{"compound": "trigonal Mg2Ni2Al2O9", "space_group": "P-3c1, #165", "method": "r2SCAN meta-GGA", "calculated minimum direct energy gap [eV]": 1.56}